Q: What does DFT-HSE06 give for YScInN3 (Imm2) (remark: doubtful: it includes the strain energy of another functional's geometry)?
A: The E − E(C2/m order, 71% unlike pairs) is -13.99 meV per atom.